Computed values

Compound; Space group; Case; measured; Theory; Remark; E_surf [J/m²]
trigonal C3TaVW; P3m1, trigonal; (11-20) surface, 9.2 Å thick film; -; HSE06 hybrid DFT; doubtful: it includes the strain energy of another functional's geometry; 2.76
orthorhombic CaGa2Pt; Cmcm, orthorhombic; (0 1 0) surface, 5.0 Å thick film; -; DFT (PBEsol); -; 0.99
trigonal Hf2N4Zr3; P-3m1, trigonal; (10-11) surface, 10.9 Å thick film; -; MACE-MPA-0 (machine-learned potential); -; 2.06
cubic aluminum; Fm-3m, cubic; (0 0 1) surface, 8.0 Å thick film; Al (Fm-3m): mean surface energy = 0.98 J/m² (crystal-vapor); EAM (force field); -; 0.94
monoclinic Fe2Hf3Si4; C2/m, monoclinic; (0 1 0) surface, 7.8 Å thick film; -; HSEsol; doubtful: it includes the strain energy of another functional's geometry; 1.71
monoclinic CoSc2Si2; C2/m, monoclinic; (0 1 0) surface, 3.9 Å thick film; -; MACE-MPA-0 (machine-learned potential); -; 1.75
AgInSn3; C2/m; (100) surface, 9.2 Å film; -; DFT (PBEsol); -; 0.48
monoclinic Ba2Li2S5Zr; C2/m, monoclinic; (0 1 0) surface, 6.0 Å thick film; -; HISS+SOC; doubtful: it includes the strain energy of another functional's geometry; 0.79
SnGe4S3Te2; R3m; (11-20) surface, 8.1 Å film; -; r2SCAN meta-GGA; doubtful: it includes the strain energy of another functional's geometry; 0.11
rhombohedral C4NbTa2W; R3m, rhombohedral; (11-20) surface, 7.8 Å thick film; -; PET-OMAD-S (machine-learned potential); -; 3.12
hexagonal Hg2U; P6/mmm, hexagonal; (11-20) surface, 10.1 Å thick film; -; HSE06 hybrid DFT; doubtful: it includes the strain energy of another functional's geometry; 0.85
orthorhombic Nb2Ru5Ta; Pbam, orthorhombic; (1 0 0) surface, 10.8 Å thick film; -; DFT-LDA; doubtful: it includes the strain energy of another functional's geometry; 3.39